Simulation summary

HSE06 run on h-BN (P63/mmc), Ge on B's site finished: nearest-neighbor Ge-N distance (charge state +1) = 1.73 Å, displacement of Ge from the lattice site in charge state +1 = 0.88 Å, nearest-neighbor Ge-N distance (charge state 0) = 1.78 Å, displacement of Ge from the lattice site in charge state 0 = 0.71 Å, nearest-neighbor Ge-N distance (charge state -1) = 1.87 Å, displacement of Ge from the lattice site in charge state -1 = 0.77 Å